{"formula": "beta-Hg(IO3)2", "xc": "r²SCAN+rVV10 and r²SCAN", "peak electromechanical coupling k² of the shear thickness mode [%]": 3.1, "maximum e_31,f [C/m²]": 0.38, "largest energy harvesting figure of merit e_31,f²/ε [GPa]": 1.1}
{"formula": "AgZn3(CO3)4", "sg": "C2", "xc": "r²SCAN and HSE06", "peak electromechanical coupling k² of the shear thickness mode [%]": 1.1, "maximum e_31,f [C/m²]": 0.35, "largest energy harvesting figure of merit e_31,f²/ε [GPa]": 1.4}
{"formula": "BaS3", "sg": "P21212", "xc": "r²SCAN+rVV10 and r²SCAN", "peak electromechanical coupling k² of the shear thickness mode [%]": 0.2, "maximum e_31,f [C/m²]": 0.07, "largest energy harvesting figure of merit e_31,f²/ε [GPa]": 0.06}
{"formula": "TaNbO5", "sg": "Cc", "xc": "r²SCAN", "peak electromechanical coupling k² of the shear thickness mode [%]": 37.1, "maximum e_31,f [C/m²]": 4.90, "largest energy harvesting figure of merit e_31,f²/ε [GPa]": 85.1}
{"formula": "Ag2FeSiS4", "sg": "Pc", "xc": "r²SCAN and HSE06", "peak electromechanical coupling k² of the shear thickness mode [%]": 3.7, "maximum e_31,f [C/m²]": 0.40, "largest energy harvesting figure of merit e_31,f²/ε [GPa]": 2.2}
{"formula": "AgAlCr4Se8", "sg": "F-43m", "xc": "r²SCAN and HSE06", "peak electromechanical coupling k² of the shear thickness mode [%]": 0.3, "maximum e_31,f [C/m²]": 0.12, "largest energy harvesting figure of merit e_31,f²/ε [GPa]": 0.14}
{"formula": "Dy3WO6(BO3)", "sg": "P63", "xc": "r²SCAN", "peak electromechanical coupling k² of the shear thickness mode [%]": 5.3, "maximum e_31,f [C/m²]": 0.72, "largest energy harvesting figure of merit e_31,f²/ε [GPa]": 3.8}
{"formula": "BaAlSi4O3N5", "sg": "Cmc21", "xc": "r²SCAN", "peak electromechanical coupling k² of the shear thickness mode [%]": 3.2, "maximum e_31,f [C/m²]": 0.85, "largest energy harvesting figure of merit e_31,f²/ε [GPa]": 4.5}
{"formula": "MgCdSeS", "sg": "R3m", "xc": "r²SCAN+rVV10 and r²SCAN", "peak electromechanical coupling k² of the shear thickness mode [%]": 4.1, "maximum e_31,f [C/m²]": 0.30, "largest energy harvesting figure of merit e_31,f²/ε [GPa]": 1.3}
{"formula": "ordered Mg0.25Hg0.75Te", "sg": "P-43m", "xc": "r²SCAN+rVV10 and r²SCAN", "peak electromechanical coupling k² of the shear thickness mode [%]": 0.3, "maximum e_31,f [C/m²]": 0.11, "largest energy harvesting figure of merit e_31,f²/ε [GPa]": 0.1}
{"formula": "RbCu2VS4", "sg": "Ama2", "xc": "r²SCAN", "peak electromechanical coupling k² of the shear thickness mode [%]": 4.6, "maximum e_31,f [C/m²]": 0.29, "largest energy harvesting figure of merit e_31,f²/ε [GPa]": 1.1}
{"formula": "CdZnTeSe", "sg": "R3m", "xc": "r²SCAN+rVV10 and r²SCAN", "peak electromechanical coupling k² of the shear thickness mode [%]": 0.4, "maximum e_31,f [C/m²]": 0.11, "largest energy harvesting figure of merit e_31,f²/ε [GPa]": 0.1}